gaseous HfCpH3 (name: (cyclopentadienyl)trihydridohafnium) was studied in ωB97X-D3(BJ), where its widest angle at hafnium between two Hf–H bonds equals 110 °.